Computed values

GaAl4N2As3 (R3m), biaxial ε_∥ = +0.75%, (0001) plane by DFT-PBEsol => volume per atom 17.6 Å^3/atom
titanium molybdenum rhenium sulfide (TiMoReS6) (Cm), 3 GPa by r2SCAN+rVV10 => volume per atom 17.1 Å^3/atom
Ti2TaMoNb2C6 (C2), biaxial ε_∥ = -0.5%, (001) plane by DFT-HSE06 => volume per atom 10.4 Å^3/atom
intermetallic MgSc3Ir2 (P4/mmm) by AM05 => volume per atom 19.0 Å^3/atom
InGa2N2As (Cm) by HSE12 => volume per atom 15.8 Å^3/atom
intermetallic BaCo2Sn2 (I4/mmm) by DFT-HSE06 (remark: doubtful: the cell isn't fully relaxed) => volume per atom 24.9 Å^3/atom
intermetallic Zr2Cd3 (P4/nmm) by DFT-HSE06 => volume per atom 21.6 Å^3/atom
RbKPdBr2Cl2 (P2/m) by DFT-HSE06 => volume per atom 34.3 Å^3/atom
indium gallium aluminum arsenide (InGa5AlAs7) (R3m) by DFT-PBEsol => volume per atom 23.4 Å^3/atom
intermetallic Ba2CoIn (R3m) by r2SCAN+rVV10 => volume per atom 38.9 Å^3/atom
Ba3CaS4 (Cmmm) by mBEEF => volume per atom 31.0 Å^3/atom
CaMg3Ta2N6 (P1) by PET-OMat-S (machine-learned potential) => volume per atom 14.3 Å^3/atom